Calculated properties

r²SCAN predicts that MgHfP2 in R-3m has a bulk modulus of 96 GPa.

r²SCAN gives cubic CaScAgSn in F-43m a permittivity at 633 nm (ε1) of 1.1 and a permittivity at 633 nm (ε2) of 13.